According to r²SCAN+D3(BJ), a sheet of AsP3 in Cm, #8 (2-layer slab) has a mean distance to the nearest neighbour of 2.273 Å, a height between the outermost atoms of 5.984 Å and a mean spacing of the layers of 4.649 Å.

At the HSE06 level, the (110) surface of SrSnO3 in Cmcm, #63 (6.1 Å slab) shows a mean distance to the nearest neighbour of 2.074 Å, a distance between the film's outermost nuclei of 5.194 Å and a shortest distance between two atoms of 1.939 Å.

At the r²SCAN level, the (10-11) surface of AlB2-type YB2 in P6/mmm (20.5 Å film) shows a mean distance to the nearest neighbour of 2.131 Å, a distance between the film's outermost nuclei of 18.58 Å and a shortest distance between two atoms of 1.802 Å.

At the r²SCAN level, the (110) surface of RuPt in P4/mmm, #123 (7.6 Å slab) shows a mean distance to the nearest neighbour of 2.606 Å, a distance between the film's outermost nuclei of 5.724 Å and a shortest distance between two atoms of 2.553 Å.

At the PBEsol level, the (11-20) surface of CaZnGe in P-6m2, #187 (6.3 Å slab) shows a mean distance to the nearest neighbour of 2.635 Å, a distance between the film's outermost nuclei of 4.660 Å and a shortest distance between two atoms of 2.396 Å.

At the r²SCAN level, the (001) surface of MoNi2 in I4/mmm, #139 (10.7 Å slab) shows a mean distance to the nearest neighbour of 2.532 Å, a distance between the film's outermost nuclei of 8.982 Å and a shortest distance between two atoms of 2.473 Å.

According to PBEsol, the (11-20) surface of Co2Pd3Ni2 in R3m, #160 (5.2 Å slab) has a mean distance to the nearest neighbour of 2.403 Å, a distance between the film's outermost nuclei of 4.161 Å and a shortest distance between two atoms of 2.305 Å.

According to r²SCAN, the (010) surface of Ca2YAu2AgIn3 in Amm2 (6.8 Å film) has a mean distance to the nearest neighbour of 2.910 Å, a distance between the film's outermost nuclei of 5.304 Å and a shortest distance between two atoms of 2.832 Å.

At the HSE06 level, the (101) surface of LiCl in P42/mnm (10.1 Å film) shows a mean distance to the nearest neighbour of 2.287 Å, a distance between the film's outermost nuclei of 8.127 Å and a shortest distance between two atoms of 2.236 Å.

At the r²SCAN level, the (100) surface of Mg3ZnAl in C2/m, #12 (10.4 Å slab) shows a mean distance to the nearest neighbour of 2.747 Å, a distance between the film's outermost nuclei of 9.117 Å and a shortest distance between two atoms of 2.627 Å.

According to r²SCAN+D3(BJ), a sheet of YBr3 in R-3, #148 (4-layer slab) has a mean distance to the nearest neighbour of 2.796 Å, a height between the outermost atoms of 22.23 Å and a mean spacing of the layers of 6.345 Å.

According to PBEsol, a (11-20) film of KZrTe2 (about 8 Å thick, orientation given in the ordered crystal's axes, with sodium in place of the outermost potassium) has a mean distance to the nearest neighbour of 2.912 Å, a height between the outermost atoms of 6.508 Å and a distance from a replaced site to the nearest atom of the rest of the film of 3.172 Å.